## HgZnSe2 (Pna21)
r2SCAN+rVV10 results
highest phonon frequency: 234 cm-1
highest longitudinal phonon frequency at gamma: 234 cm-1
mean phonon frequency: 128 cm-1
Debye temperature of the mean phonon frequency: 246 K
widest phonon gap: 12 cm-1
zero point energy: 23.9 meV/atom

## tetraboron carbide (Cm, no. 8)
r2SCAN meta-GGA results
highest phonon frequency: 1651 cm-1
highest longitudinal phonon frequency at gamma: 1650 cm-1
mean phonon frequency: 751 cm-1
Debye temperature of the mean phonon frequency: 1440 K
widest phonon gap: 456 cm-1
zero point energy: 139.6 meV/atom
experiment: B4C (R-3m): Debye temperature 1370 K (calorimetric)

## SnB2O3F2 (P31m, no. 157)
r2SCAN+rVV10 results
highest phonon frequency: 1187 cm-1
highest longitudinal phonon frequency at gamma: 1187 cm-1
mean phonon frequency: 536 cm-1
Debye temperature of the mean phonon frequency: 1029 K
widest phonon gap: 50 cm-1
zero point energy: 99.8 meV/atom

## BaSiO3 (R-3m)
r2SCAN meta-GGA results
highest phonon frequency: 813 cm-1
highest longitudinal phonon frequency at gamma: 813 cm-1
mean phonon frequency: 395 cm-1
Debye temperature of the mean phonon frequency: 758 K
widest phonon gap: 0 cm-1
zero point energy: 73.5 meV/atom

## Ba3NdRu2O9 (P63/m, no. 176)
r2SCAN meta-GGA results
highest phonon frequency: 788 cm-1
mean phonon frequency: 287 cm-1
Debye temperature of the mean phonon frequency: 550 K
widest phonon gap: 48 cm-1
zero point energy: 53.4 meV/atom
isochoric specific heat at 298 K: 0.342 J/(g K)

## MgMnInO4 (P4122)
r2SCAN+U results
highest phonon frequency: 699 cm-1
mean phonon frequency: 364 cm-1
Debye temperature of the mean phonon frequency: 699 K
widest phonon gap: 0 cm-1
zero point energy: 67.7 meV/atom
isochoric specific heat at 298 K: 0.515 J/(g K)

## thallic fluoride (Pnma, no. 62)
r2SCAN meta-GGA results
highest phonon frequency: 517 cm-1
highest longitudinal phonon frequency at gamma: 517 cm-1
mean phonon frequency: 234 cm-1
Debye temperature of the mean phonon frequency: 450 K
widest phonon gap: 0 cm-1
zero point energy: 43.6 meV/atom

## InVF3 (Pm-3m)
r2SCAN+U results
highest phonon frequency: 502 cm-1
highest longitudinal phonon frequency at gamma: 492 cm-1
mean phonon frequency: 194 cm-1
Debye temperature of the mean phonon frequency: 373 K
widest phonon gap: 74 cm-1
zero point energy: 36.1 meV/atom

## NaP (P212121)
r2SCAN meta-GGA results
highest phonon frequency: 404 cm-1
highest longitudinal phonon frequency at gamma: 397 cm-1
mean phonon frequency: 196 cm-1
Debye temperature of the mean phonon frequency: 375 K
widest phonon gap: 60 cm-1
zero point energy: 36.4 meV/atom

## silicon(IV) oxide (I-42d, no. 122)
r2SCAN meta-GGA results
highest phonon frequency: 1237 cm-1
highest longitudinal phonon frequency at gamma: 1237 cm-1
mean phonon frequency: 568 cm-1
Debye temperature of the mean phonon frequency: 1089 K
widest phonon gap: 247 cm-1
zero point energy: 105.6 meV/atom
experiment: SiO2 (amorphous): Debye temperature 492 K (low-temperature limit)

## digallium pentatelluride (Cmc21, no. 36)
r2SCAN+rVV10 results
highest phonon frequency: 251 cm-1
highest longitudinal phonon frequency at gamma: 251 cm-1
mean phonon frequency: 115 cm-1
Debye temperature of the mean phonon frequency: 221 K
widest phonon gap: 18 cm-1
zero point energy: 21.4 meV/atom

## Rb3Mn2Br2Cl5 (I4/mmm)
r2SCAN+U+rVV10 results
highest phonon frequency: 293 cm-1
highest longitudinal phonon frequency at gamma: 285 cm-1
mean phonon frequency: 117 cm-1
Debye temperature of the mean phonon frequency: 225 K
widest phonon gap: 0 cm-1
zero point energy: 21.8 meV/atom

## Bi6O8S (R-3, no. 148)
r2SCAN meta-GGA results
highest phonon frequency: 626 cm-1
mean phonon frequency: 247 cm-1
Debye temperature of the mean phonon frequency: 475 K
widest phonon gap: 32 cm-1
zero point energy: 46.0 meV/atom
isochoric specific heat at 298 K: 0.226 J/(g K)

## La2BiO2 (I4/mmm)
r2SCAN meta-GGA results
remark: has imaginary modes; may be too low, without LO-TO splitting
highest phonon frequency: 523 cm-1

## Sr5Ag2O8 (I4/mmm, no. 139)
r2SCAN meta-GGA results
highest phonon frequency: 612 cm-1
highest longitudinal phonon frequency at gamma: 601 cm-1
mean phonon frequency: 266 cm-1
Debye temperature of the mean phonon frequency: 511 K
widest phonon gap: 0 cm-1
zero point energy: 49.5 meV/atom

## Cu2InAlSe3S (P1, no. 1)
r2SCAN meta-GGA results
highest phonon frequency: 423 cm-1
highest longitudinal phonon frequency at gamma: 423 cm-1
mean phonon frequency: 175 cm-1
Debye temperature of the mean phonon frequency: 336 K
widest phonon gap: 36 cm-1
zero point energy: 32.5 meV/atom

## ordered CdTe0.75S0.25 (Pmn21, no. 31)
r2SCAN+rVV10 results
highest phonon frequency: 279 cm-1
highest longitudinal phonon frequency at gamma: 279 cm-1
mean phonon frequency: 118 cm-1
Debye temperature of the mean phonon frequency: 227 K
widest phonon gap: 94 cm-1
zero point energy: 22.0 meV/atom

## La2IrIn8 (P4/mmm, no. 123)
r2SCAN meta-GGA results
highest phonon frequency: 177 cm-1
mean phonon frequency: 102 cm-1
Debye temperature of the mean phonon frequency: 195 K
widest phonon gap: 0 cm-1
zero point energy: 18.9 meV/atom
isochoric specific heat at 298 K: 0.193 J/(g K)

## PdZrF6 (R-3)
r2SCAN meta-GGA results
highest phonon frequency: 633 cm-1
highest longitudinal phonon frequency at gamma: 633 cm-1
mean phonon frequency: 257 cm-1
Debye temperature of the mean phonon frequency: 494 K
widest phonon gap: 143 cm-1
zero point energy: 47.9 meV/atom

## Cs2PdC2 (P-3m1)
r2SCAN meta-GGA results
highest phonon frequency: 1862 cm-1
mean phonon frequency: 286 cm-1
Debye temperature of the mean phonon frequency: 548 K
widest phonon gap: 1275 cm-1
zero point energy: 53.2 meV/atom
isochoric specific heat at 298 K: 0.267 J/(g K)

## calcium methanoate (P43212, no. 96)
r2SCAN+rVV10 results
highest phonon frequency: 2997 cm-1
mean phonon frequency: 786 cm-1
Debye temperature of the mean phonon frequency: 1508 K
widest phonon gap: 1307 cm-1
zero point energy: 146.2 meV/atom
isochoric specific heat at 298 K: 0.970 J/(g K)

## MnGeSe3 (R-3, no. 148)
r2SCAN+rVV10 results
highest phonon frequency: 304 cm-1
mean phonon frequency: 150 cm-1
Debye temperature of the mean phonon frequency: 287 K
widest phonon gap: 35 cm-1
zero point energy: 27.9 meV/atom
isochoric specific heat at 298 K: 0.325 J/(g K)

## α-iron tetraphosphide
r2SCAN meta-GGA results
highest phonon frequency: 529 cm-1
mean phonon frequency: 340 cm-1
Debye temperature of the mean phonon frequency: 652 K
widest phonon gap: 8 cm-1
zero point energy: 63.2 meV/atom
isochoric specific heat at 298 K: 0.551 J/(g K)

## Ca6TiO8 (Fm-3m)
r2SCAN meta-GGA results
highest phonon frequency: 614 cm-1
highest longitudinal phonon frequency at gamma: 614 cm-1
mean phonon frequency: 321 cm-1
Debye temperature of the mean phonon frequency: 616 K
widest phonon gap: 0 cm-1
zero point energy: 59.7 meV/atom